Calculated properties

r2SCAN+rVV10 on r2SCAN geometries run on Si(111), with one H on each top Si atom, then modified (H replaced by Br: 7.8 per nm²), recoil ejection of Br from the surface, kick along the outward normal to the Br atom, which has 1 Br-Si bond to the surface and is outermost, 1.15 nm² cell at 0 K (remark: the same calculation in r2SCAN missed its lab check on differences between elements' cohesive energies) finished: unrelaxed removal energy of neutral Br (all atoms fixed) = 3.62 eV
harmonic transition-state theory on RPBE//rev-vdW-DF2 run on *CH3CH2C(O)CHCHCHCH + *O → *CH3CHC(O)CHCHCHCH + *OH on Ni(111) (remark: the barrier may be too low, as DFT didn't follow the whole path) finished: log10 of the site-normalized forward rate constant in s⁻¹ at unit coverages, 200 °C = 5.9, log10 of the site-normalized forward rate constant in s⁻¹ at unit coverages, 300 °C = 7.1, log10 of the site-normalized forward rate constant in s⁻¹ at unit coverages, 400 °C = 7.9
HSE06-D3//r2SCAN+rVV10 run on C2H2 adsorbed on β-Si3N4(0001) with 6.0 NH2 and 6.0 NH per nm², coverage 0.67 per nm², intact (remark: not checked against measurements) finished: adsorption energy (negative if bound) = -0.29 eV
LDA run on scandium-doped wurtzite ZnO (4.17% of the cation sites) with 2.08% compensating cation vacancies, stress-free, one quasi-random Zn45Sc2O48 cell, single domain (remark: not checked against measurements; functionals disagree widely) finished: e33 = 2.69 C m⁻²
DD-r2SCAN run on GaN, nitrogen-hydrogen pair (N_i–H_i), in its lowest form at each charge (remark: not checked against measurements) finished: defect relaxation volume in charge state +1 at EF = E_VBM = 13.9 Å³, relaxation volume at charge +1, Fermi level at the bottom of the conduction band = 20.0 Å³, slope of defect formation energy vs. (001) biaxial tensile strain, charge state +1, Fermi level at VBM = -313 meV/%, lowest slope of formation energy vs. tensile strain among defect orientations, uniaxial stress along [100], charge +1, Fermi level at the valence band maximum = -149 meV/%, maximum strain derivative of the defect formation energy over orientations, uniaxial tension along [100], charge state +1, Fermi level at the VBM = -44 meV/%
B2GP-PLYP-D3(BJ)//ωB97X-D3(BJ) run on gas-phase dissociative electron attachment e⁻ + Ga(tBu)3 → Ga(tBu)2⁻ + tBu (remark: not checked against measurements) finished: thermochemical threshold at 0 K = 1.44 eV
ωB97M-V//ωB97X-D3(BJ) run on electron-induced heterolytic cleavage IrOF2 → IrF2⁺ + O⁻ in the gas phase (remark: not checked against measurements) finished: thermochemical threshold at 0 K = 13.08 eV
transition-state theory on optB88-vdW//r2SCAN+rVV10 (no better than guessing on published processes) run on bare W(110) vs. a-SiO2 (4.1 OH/nm²), initial uptake of tricarbonyl(trimethylenemethane)ruthenium after the inhibitor acetic acid (100 Pa; a full layer wherever it stays), precursor at 10 Pa (remark: r2SCAN+rVV10 missed its lab check on sticking probabilities; first steps on ideal surfaces, not a film's selectivity; one patch of a glass that a learned potential made; the limits are for a further step that takes 1 s or no time; the reference surface relaxed to a lower form; the slab has a lower form; this approach missed its lab check on selectivity; uptake on SiO2 may be too high; uptake on W(110) is rough) finished: lower limit of log10 of the uptake-rate ratio W(110)/SiO2 at 150 °C = -3.0, upper limit of log10(R_W(110)/R_SiO2) for uptake at 150 °C = -1.4
r²SCAN run on a-In-Ga-O (cation ratio In:Ga = 1:2), In atom (bonded to 6 O at 2.13 to 2.31 Å), defect-free, quenched sample 1 (remark: such values missed their lab check, which had only other elements; a learned potential made the glass; the sign means little, as η is near 1) finished: nuclear quadrupole interaction constant C_Q(¹¹⁵In) = 155 MHz, EFG asymmetry parameter η = 0.98
r2SCAN+rVV10 run on amorphous SiO2 surface with 4.1 fluorine atoms per square nanometer, band of the antisymmetric Si-F stretch of F bonded to Si (one mode per cell), 1.5 nm² cell (remark: such values missed their lab check in r2SCAN+rVV10; one small patch, and a learned potential made the glass) finished: ω_harm = 1002 cm^-1
CCSD(T)//ωB97X-D3(BJ) run on ion-pair production in the gas phase (e + MnH(CO)2 → CO⁺ + MnH(CO)⁻ + e) (remark: not checked against measurements; a ground state's spin is unsure) finished: thermochemical threshold at 0 K = 13.95 eV
ωB97M-V without VV10//ωB97X-D3(BJ) run on gaseous Rh(MeCp)(CO)2, name: dicarbonyl(methylcyclopentadienyl)rhodium finished: permanent electric dipole moment = 2.65 D
r2SCAN on r2SCAN+rVV10 geometries run on organosilicate glass (SiCOH) with CH3/Si = 2/3 (Si27C18O45H54 model), one He atom, at one cell's bottleneck, centred 1.77 Å from the nearest atom of the undisturbed glass, closest contact He to H 2.18 Å (remark: not checked against measurements; the glass is a bond-switching model) finished: permeation barrier (highest point on the lowest-barrier path through the glass, relative to the free gas) = 0.12 eV, bottleneck energy of the easiest diffusion path through the glass, relative to the most stable site = 0.12 eV
HSE06 run on orthorhombic Si2N2O in Cmc2_1, substitutional boron impurity at the silicon site (BSi), charge +1, spin 1, about C1 symmetry, nucleus: Si with 1 O at 1.61 Å and 3 N at 1.69 to 1.80 Å, 4.28 Å from the atom with the most spin finished: spin density integrated over the atom's Voronoi cell = -0.003 electrons, s-projected spin magnetization within the atom's PAW sphere = -0.003 electrons, Np↑ − Np↓ in the atom's PAW sphere = -0.008 electrons, integrated d spin density inside the atomic PAW sphere = 0.003 electrons
ωB97X-D3(BJ) run on gas-phase reaction WCl5 + HOSiH2OSiH2OH → W(OSiH2OSiH2OH)Cl4 + HCl, second reactant: a molecular model of a pair of neighbouring silanols; surface modeled: silica (remark: the new group bends back onto the metal, which a surface may not allow) finished: r_W–O (new bond in product 1) = 1.84 angstrom, MBO of the newly formed W–O bond in product 1 = 1.15, r_H–O (new bond in product 1) = 0.97 angstrom, MBO of the newly formed H–O bond in product 1 = 0.89, charge on W in the first product from Hirshfeld population analysis = 0.56 e
ωB97X-D3(BJ) run on gaseous BF2(OH2), name: aquadifluoroboron finished: distance from central B to ligand F = 1.341 angstrom, B–O separation = 1.849 angstrom, F–B–F interatomic angle = 118 °, smallest F–B–O bond angle = 100 °, largest fluorine–boron–oxygen bond angle = 102 °
PBE0-D3(BJ)/SMD//B3LYP-D4 run on reaction Br2 + Al(OH)2(SbH2)(H2O) → SbH2Br + AlBr(OH)2(H2O) in aqueous solution, undissociated molecules at 1 mol/L in pure water, no explicit solvent (remark: checked against only a few measurements) finished: ΔG of reaction (25 °C) = -301.0 kJ mol⁻¹
PBEsol run on a single Mo adatom on Ru(0001) with Mg in a quarter of its top layer (remark: the added element's arrangement is assumed) finished: nearest-neighbour distance to Ru at the preferred adsorption site = 2.34 angstrom, adsorption height at the most stable site, measured from the clean surface's topmost atom = 1.04 angstrom, net atomic charge from Bader analysis at the most stable site = 0.20 e, adatom local spin magnetic moment, magnitude, by Hirshfeld analysis at the energetically most favorable site = 0.00 μB
HSE06 run on GeO2 on Ge(111), Ge atom (bonded to 1 H at 1.51 Å and 3 O at 1.75 to 1.77 Å; 5.9 Å into the amorphous GeO2 from the interface) in a stack (remark: one small model of the interface) finished: ground-state Ge partial charge from intrinsic atomic orbitals = 1.41 e
RPBE molecular dynamics run on bare (111) face of Pt, one impact of a neutral 14.3 eV Xe atom, incident at 45° from the normal, on a line that passes 1.40 Å from Pt at the top and 1.12 Å from Pt at the top, slab at 0 K (remark: not checked against measurements; one trajectory, not a mean) finished: substrate broken-bond count (final state) = 0.00
PBEsol run on hexagonal Co in P6_3/mmc, (0001) cleavage through a layer of substitutional Sn on Co sites, 4.78 Sn per nm² or 1 per 4 primitive cells of the plane, neutral cell, cut between atomic planes 1.98 Å apart finished: traction at a rigid opening displacement of 0.25 Å = 24.5 GPa, traction at a rigid opening displacement of 0.45 Å = 29.8 GPa, traction at a rigid opening displacement of 0.51 Å = 30.0 GPa, traction at a rigid opening displacement of 0.65 Å = 29.0 GPa, traction at a rigid opening displacement of 0.9 Å = 24.5 GPa, traction at a rigid opening displacement of 1.4 Å = 14.0 GPa
ωB97M(2) with measured sublimation enthalpies run on reaction 1/2 [RhCl(CO)2]2(g) + O2(g) → Rh(s) + 2 CO2(g) + 1/2 Cl2(g) (remark: the same calculation in ωB97M-V missed its lab check) finished: ΔrH(298 K) = -3.72 eV
RPBE//r2SCAN+rVV10 run on fluorine-passivated α-Al2O3(0001) with 15.3 fluorine atoms per nm², reaction Al(OH)3* → Al vacancy + Al(OH)3(g) at a top Al atom (originally bonded to 3 O and 3 F), 1.37 nm² cell (remark: not checked against measurements) finished: desorption energy of the etching product = 2.62 eV
r2SCAN with HSE06 band edges run on CuAu-ordered GaAlAs2 in P-4m2, B on Al's site, an ordered alloy, with the pure elements as reservoirs (remark: not checked against measurements) finished: E_form (EF at midgap) = 2.07 eV, favoured charge state with the Fermi energy at the middle of the band gap = 0.00 e
r2SCAN ΔSCF on HSE06 geometries run on monoclinic HfO2(001)/amorphous SiO2 stack, Si atom (bonded to 1 H at 1.48 Å and 4 O at 1.69 to 1.79 Å; bonded to the added H; 4.3 Å into the amorphous SiO2 from the interface) at interstitial H (charge -1; 5.2 Å into the amorphous SiO2 from the interface) in a stack (remark: atoms' shifts narrowly missed their lab check; one small model of the interface; the frozen core made Si's shifts 12% too large in test molecules) finished: Si 2p core-level shift relative to the same atom in the defect-free structure = -1.98 eV
DD-RSH-CAM run on ferroelectric orthorhombic HfO2, substitutional cerium impurity at the hafnium site (CeHf) (remark: this charge state isn't settled) finished: nearest-neighbor Ce-O distance (charge state -2) = 2.23 angstrom, distance of the Ce atom from the lattice site, charge -2 = 0.10 angstrom
rev-vdW-DF2 run on Ir(CH3C(O)CC(CH3)O)(C2H4)2 adsorbed on a (211)-oriented iridium substrate finished: net adsorbate charge (Bader partitioning of the electron density) = -0.52 e, work function change upon adsorption at one adsorbate per 1.82 nm² = -0.99 eV, highest harmonic vibrational frequency of the adsorbate = 3059 cm^-1
DD-r2SCAN + one-dimensional multiphonon theory with HSE06 coupling run on 4H-SiC in P6_3mc, silicon–carbon divacancy (VSi–VC), on the hexagonal site of Si and the quasi-cubic site of C, net spin 2 μB at charge 0 and 1 μB at charge -1, in a metastable form at charge -1 (remark: the spin is unsure; from an extrapolated curve; other routes probably dominate; such values missed their lab check badly, and real capture can be far faster) finished: direct multiphonon-emission cross section for conduction-band electron capture at 300 K, q = 0 = 1.3e-19 cm²
r2SCAN+rVV10 run on polar orthorhombic Hf0.5Zr0.5O2 (space group 29) with cation-site Er at 12.5% and compensating O vacancies on 3.12% of the O sublattice, stress-free, one quasi-random Hf14Zr14Er4O62 cell (remark: not checked against measurements) finished: orientationally averaged ε∞ = 4.74
r2SCAN + Boltzmann transport with a constant mean free path run on MAX-phase V2GaC, r2SCAN structure (remark: this method missed its lab check) finished: 1/(e·abs(mean RH)) at 295 K = 6.16 ×10²² cm⁻³, μ_Hall/ℓ (T = 295 K, MFP ℓ in nm) = 0.859 cm² V⁻¹ s⁻¹
PBE0-D3(BJ)/SMD//B3LYP-D4 run on hydrolytic cleavage of the silicon–carbon bond in Si(OH)F2-CH2SiH3 (a molecular model for SiC or SiCO) by liquid water, 3 further explicit waters, in pure water, associative path (remark: this method missed its lab check) finished: maximum Gibbs energy rise from the reactants or any minimum to a later transition state at 25 °C = 158.8 kJ mol⁻¹, log10 of the per-bond transition state theory rate in s⁻¹ at 25 °C in pure H2O = -15.0
PBEsol run on layered hexagonal (held flat) GaN with Y on 16.7% of the cation sites, clamped to the wurtzite phase's (0001) plane at -1% biaxial strain, one quasi-random Ga40Y8N48 cell (remark: the same calculation in HSE06 missed its lab check) finished: computed band gap Eg (counting any defect levels) = 1.7 eV